La2AgSi3 (P-6m2), neutral La vacancy, 24 atoms per supercell
functional: HISS
density of states N(E) averaged over approximately EF ± 0.4 eV: 0.415 states/eV per atom

PtZn7 (Fm-3m), neutral Zn antisite on the Pt site, 32 atoms per supercell
functional: DFT-r2SCAN
density of states N(E) averaged over approximately EF ± 0.4 eV: 0.286 states/eV per atom

MgLa2Rh3Ge4 (P-4m2), substitutional K impurity at the La site, 1 in every 8 substituted
functional: DFT-r2SCAN
density of states N(E) averaged over approximately EF ± 0.4 eV: 0.589 states/eV per atom

Au5InGe (P4/mmm), substitutional Sn impurity at the In site, 1 in every 4 substituted
functional: r2SCAN+SOC
density of states N(E) averaged over approximately EF ± 0.4 eV: 0.314 states/eV per atom

CaTi2O4 (Cmcm), substitutional Li impurity at the Ti site, 1 in every 12 substituted
functional: SG4
density of states N(E) averaged over approximately EF ± 0.4 eV: 0.369 states/eV per atom

ScHf2Zr3N6 (C2/m)
functional: DFT-PBEsol
density of states N(E) averaged over approximately EF ± 0.4 eV: 0.278 states/eV per atom
VRH shear modulus G: 166.2 GPa
isotropic Young's modulus in the Voigt–Reuss–Hill (VRH) scheme: 412.3 GPa
ν_VRH: 0.241
longitudinal sound velocity vl (polycrystalline): 7.307 km/s
aggregate shear-wave velocity VS: 4.271 km/s

Ti24Al8C15P (P3m1)
functional: rev-vdW-DF2
density of states N(E) averaged over approximately EF ± 0.4 eV: 0.348 states/eV per atom

Y2Sc2BBr5 (C2/m), neutral Y antisite on the Sc site, 30 atoms per supercell
functional: DFT-PBEsol
density of states N(E) averaged over approximately EF ± 0.4 eV: 0.392 states/eV per atom

SrPdCuGe2 (I-4m2), substitutional Zn impurity at the Ge site, 1 in every 10 substituted
functional: DFT-HSE06
density of states N(E) averaged over approximately EF ± 0.4 eV: 0.365 states/eV per atom

Ca3ZrPd4 (P4/mmm), substitutional Hf impurity at the Zr site, 1 in every 4 substituted
functional: DFT-HSE06
density of states N(E) averaged over approximately EF ± 0.4 eV: 0.390 states/eV per atom

Hf2RuZn (P4/mmm)
functional: r2SCAN+SOC
density of states N(E) averaged over approximately EF ± 0.4 eV: 0.397 states/eV per atom

Y3Ir2Pd (Cmmm)
functional: LAK
density of states N(E) averaged over approximately EF ± 0.4 eV: 0.396 states/eV per atom

Ba2InTe4 (P2_1/m)
functional: r2SCAN+SOC
remark: doubtful
density of states N(E) averaged over approximately EF ± 0.4 eV: 0.031 states/eV per atom

Fe4PtNi3 (Pmma), neutral interstitial O, 32 atoms per supercell
functional: DFT-r2SCAN
density of states N(E) averaged over approximately EF ± 0.4 eV: 0.643 states/eV per atom
near-EF spin polarization: -57.43 %
cell spin magnetic moment: 56.79 μ_B
max. atomic spin moment ms: 3.077 μ_B

L21 MnCo2Sn, substitutional As impurity at the Co site, 1 in every 16 substituted
functional: DFT-r2SCAN
density of states N(E) averaged over approximately EF ± 0.4 eV: 0.356 states/eV per atom
near-EF spin polarization: 14.68 %
cell spin magnetic moment: 46.04 μ_B
max. atomic spin moment ms: 3.619 μ_B

YAl6 (P4/nbm), substitutional La impurity at the Y site, 1 in every 4 substituted
functional: optB88-vdW
density of states N(E) averaged over approximately EF ± 0.4 eV: 0.281 states/eV per atom

γ2-Mn5Al8 (R3m), substitutional Mo impurity at the Mn site (next to 7 Al and 5 Mn), 1 in every 10 substituted
functional: r2SCAN+rVV10
density of states N(E) averaged over approximately EF ± 0.4 eV: 0.497 states/eV per atom
near-EF spin polarization: -20.74 %
cell spin magnetic moment: 26.89 μ_B
max. atomic spin moment ms: 3.320 μ_B

CoNiZnGe (F-43m), neutral Zn vacancy, 32-atom cell
functional: r2SCAN+rVV10
density of states N(E) averaged over approximately EF ± 0.4 eV: 0.345 states/eV per atom
near-EF spin polarization: 6.62 %
max. atomic spin moment ms: 1.211 μ_B

HfZrAg2 (P4mm), Nb substituting for Zr, 25% Nb
functional: AM05
density of states N(E) averaged over approximately EF ± 0.4 eV: 0.548 states/eV per atom

FeZrF6 (Fm-3m), neutral Zr vacancy, 32-atom cell
functional: DFT-HSE06
density of states N(E) averaged over approximately EF ± 0.4 eV: 0.056 states/eV per atom
near-EF spin polarization: -24.26 %
cell spin magnetic moment: 20 μ_B
max. atomic spin moment ms: 4.344 μ_B

La5InTe4 (I4/m)
functional: DFT-HSE06
density of states N(E) averaged over approximately EF ± 0.4 eV: 0.366 states/eV per atom

gamma-trititanium pentoxide
functional: optB88-vdW
remark: doubtful: the average over energy may be far from the value at the Fermi level itself, and can even change the other way
density of states N(E) averaged over approximately EF ± 0.4 eV: 0.715 states/eV per atom

Sr3ZrAl2O9 (P-3m1), neutral O vacancy (next to 1 Al and 1 Zr), 45 atoms per supercell
functional: DFT-r2SCAN
density of states N(E) averaged over approximately EF ± 0.4 eV: 0.434 states/eV per atom

Sr2NiAuN (P4/mmm), neutral N vacancy, 30 atoms per supercell
functional: DFT-HSE06
density of states N(E) averaged over approximately EF ± 0.4 eV: 0.395 states/eV per atom

SrPtIn4 (P2_1/m), neutral In interstitial, 24 atoms per supercell
functional: DFT-HSE06
density of states N(E) averaged over approximately EF ± 0.4 eV: 0.248 states/eV per atom

Ba2VO4 (P2_1/c), substitutional Se impurity at the O site (site 3 of 4), 1 in every 16 substituted
functional: DFT-PBEsol
density of states N(E) averaged over approximately EF ± 0.4 eV: 0.379 states/eV per atom
near-EF spin polarization: 83.81 %
cell spin magnetic moment: 4 μ_B
max. atomic spin moment ms: 0.888 μ_B

TaRuCu (I4mm), Mn substituting for Ru, 1 in 9
functional: HSE12s
density of states N(E) averaged over approximately EF ± 0.4 eV: 0.138 states/eV per atom

6R-tantalum diselenide (R3m), substitutional Te impurity at the Se site (site 1 of 4), 1 in every 16 substituted
functional: MS1
remark: doubtful: the cells may differ in a second way, such as a distortion that only some of them made, so their differences needn't come from the stated change
density of states N(E) averaged over approximately EF ± 0.4 eV: 0.510 states/eV per atom

ScCu5 (P6/mmm), Zn substituting for Cu (6-fold site), 1 in 30
functional: HISS
density of states N(E) averaged over approximately EF ± 0.4 eV: 0.374 states/eV per atom

Zr2WMo3 (R-3m), neutral W antisite on the Mo site, 24 atoms per supercell
functional: rSCAN
density of states N(E) averaged over approximately EF ± 0.4 eV: 0.542 states/eV per atom

RuCu5 (C2/m)
functional: DFT-PBEsol
density of states N(E) averaged over approximately EF ± 0.4 eV: 0.531 states/eV per atom

Sr3Ca2Sb3 (P6_3/mcm), neutral Sb vacancy, 32 atoms per supercell
functional: DFT-PBEsol
density of states N(E) averaged over approximately EF ± 0.4 eV: 0.455 states/eV per atom